Computed values

| Formula | Symmetry | Method | Result |
|---|---|---|---|
| NbRh6In5 | Cmmm | r2SCAN | real part of the dielectric constant at a wavelength of 633 nm 7.6; dielectric loss factor ε″ at 633 nm wavelength 27 |
| ordered Hf<sub>2.5</sub>Ti<sub>2.5</sub>Sn<sub>3</sub> | Amm2 | r2SCAN | hafnium 5d occupation number per atom 3.1; centroid of the occupied Hf 5d PDOS (E<sub>F</sub> = 0) -1.97 eV; titanium 3d occupation number per atom 3.0; centroid of the occupied Ti 3d PDOS (E<sub>F</sub> = 0) -1.39 eV; tin 5s occupation number per atom 1.3; centroid of the occupied Sn 5s PDOS (E<sub>F</sub> = 0) -8.22 eV |
| Hf4N3S | P63/mmc | r2SCAN | NN Hf–N separation 2.23 Å; NN Hf–S separation 2.61 Å |
| NaCuMnSe2S | Cmcm | HSE06 | calculated E<sub>g</sub> 0.00 eV |
| ordered PtGe<sub>0.5</sub>Si<sub>0.5</sub> | P2<sub>1</sub>/m | r2SCAN | average Bader charge of Pt -0.91 e; average Bader charge of Ge 0.56 e; average Bader charge of Si 1.27 e |
| Ni<sub>2</sub>CuAl<sub>3</sub> | P4/mmm | r2SCAN | modulus of rigidity (G) 77.4 GPa; elastic modulus (E) 200 GPa; Poisson coefficient 0.30; volumetric mass density 5.99 g cm⁻³; bulk modulus B 163 GPa; universal anisotropy index A^U 2.2 |
| Sc11Ir4Sn9 | Cmmm | r2SCAN | NN Sc–Ir separation 2.65 Å; NN Ir–Sn separation 2.84 Å; NN Sc–Sn separation 3.00 Å |
| Ba<sub>2</sub>TaS<sub>4</sub> | I4/mmm | r2SCAN+rVV10 | modulus of rigidity (G) 35.6 GPa; elastic modulus (E) 91.6 GPa; Poisson coefficient 0.29; volumetric mass density 5.39 g cm⁻³; bulk modulus B 70.9 GPa; universal anisotropy index A^U 0.68 |
| Pt<sub>4</sub>GaSi<sub>3</sub> | Pm | r2SCAN | V<sub>zz</sub>(Ga) -4.80 ×10²¹ V/m²; Ga quadrupolar asymmetry parameter η<sub>Q</sub> 0.71; modulus of the gallium nuclear quadrupole coupling e²Qq/h 19.9 MHz; highest pure quadrupole resonance frequency of gallium 10.7 MHz |
| VCrP2 | Pmc21 | r2SCAN | net spin moment 0.00 μB per atom |
| Ba<sub>3</sub>CaSn<sub>2</sub>O<sub>9</sub> | P-3m1 | r2SCAN | oxygen 2p occupation number per atom 5.1; centroid of the occupied O 2p PDOS (E<sub>F</sub> = 0) -1.59 eV |
| In<sub>8</sub>Sn<sub>2</sub>Bi | C2/m | r2SCAN | CIE 1976 lightness 94; redness (a*) 0.00; CIE b* 0.00; C* 0.00 |